DFT results

| compound | theory | remark | dissociation energy (T = 0 K) [eV] |
|---|---|---|---|
| Ti(NH₂)⁺ + Cl dissociation pathway of isolated TiCl(NH₂)⁺ | ωB97M-V//ωB97X-D3(BJ) | not checked against measurements | 4.07 |
| gas-phase dissociation BMe2(NHtBu)⁺ → BMe2 + NHtBu⁺ (rearranged) | ωB97M-V//ωB97X-D3(BJ) | not checked against measurements | 1.88 |
| gas-phase dissociation Ru(EtCp)Me(CO)⁻ → RuMe(CO)⁻ + EtCp | ωB97M-V//ωB97X-D3(BJ) | not checked against measurements; a ground state's spin is unsure | 3.97 |
| gas-phase dissociation ZnMe(OiPr)⁺ → ZnMe + OiPr⁺ (rearranged) | ωB97M-V//ωB97X-D3(BJ) | not checked against measurements; unsure, as CCSD(T) disagrees | 0.56 |
| the gas-phase dissociation CH2⁺ → CH + H⁺ | ωB97M-V//ωB97X-D3(BJ) | not checked against measurements | 7.47 |
| reaction SnCl₂(NH₂)₂⁺(g) → SnCl₂(NH₂)⁺(g) + NH₂(g) | ωB97M-V//ωB97X-D3(BJ) | not checked against measurements | 1.74 |
| the gas-phase dissociation IrCp(CO)⁺ → IrCp⁺ + CO | ωB97M-V//ωB97X-D3(BJ) | not checked against measurements | 2.27 |
| cleavage of free SiH(NH₂)₃⁺ into Si(NH₂)₃ and H with the charge retained on the H fragment | ωB97M-V//ωB97X-D3(BJ) | not checked against measurements | 8.79 |